{"compound": "AlAsO₃", "space_group": "R-3", "method": "r²SCAN+rVV10", "remark": "without LO-TO splitting", "ω_max(Γ) [cm-1]": 811}
{"compound": "Ag2GeSiS4", "space_group": "Pmn21", "method": "r²SCAN", "remark": "without LO-TO splitting", "ω_max(Γ) [cm-1]": 524}
{"compound": "Mn2HfWO8", "space_group": "Cmmm", "method": "r²SCAN+U", "remark": "without LO-TO splitting", "ω_max(Γ) [cm-1]": 815}
{"compound": "Sr₅Al₂F₁₆", "space_group": "Ccce", "method": "r²SCAN", "remark": "has imaginary modes; without LO-TO splitting", "ω_max(Γ) [cm-1]": 674}
{"compound": "Sr₃PBr₃", "space_group": "I4₁32", "method": "r²SCAN+rVV10", "remark": "without LO-TO splitting", "ω_max(Γ) [cm-1]": 257}
{"compound": "VMoF₆", "space_group": "R-3", "method": "r²SCAN+U", "remark": "without LO-TO splitting", "ω_max(Γ) [cm-1]": 603}
{"compound": "Tb₃OsO₇", "space_group": "Cmcm", "method": "r²SCAN", "remark": "has imaginary modes; without LO-TO splitting", "ω_max(Γ) [cm-1]": 862}
{"compound": "Mg₂FeRuO₆", "space_group": "R3", "method": "r²SCAN+U", "remark": "without LO-TO splitting", "ω_max(Γ) [cm-1]": 715}